Within LAK, a substitutional tungsten impurity at the chromium site (W_{Cr}) in MoCr4Pt in F-43m, no. 216 (sublattice concentration 1/16) (remark: doubtful: it includes the strain energy of another functional's geometry) is found to have a substitution energy of -0.09 eV.
A substitutional iridium impurity at the ruthenium site (Ir_{Ru}) in Sc4RuPd3 in P4/mmm, no. 123 (sublattice concentration 1/4) was studied in optB88-vdW (remark: doubtful: it includes the strain energy of another functional's geometry), where its substitution energy equals -0.89 eV.
Within SCAN, a substitutional arsenic impurity at the germanium site (As_{Ge}) (next to 3 Si and 1 Sn) in SnSi5Ge6 in P2, no. 3 (sublattice concentration 1/12) (remark: doubtful: it includes the strain energy of another functional's geometry) is found to have a substitution energy of 0.51 eV.
Within r2SCAN+rVV10, a substitutional vanadium impurity at the platinum site (site 2 of 2) in Hf2Pt2Se3Te5 in P1, no. 1 (sublattice concentration 1/4) (remark: doubtful: two programs disagree under rVV10) is found to have a substitution energy of -0.24 eV.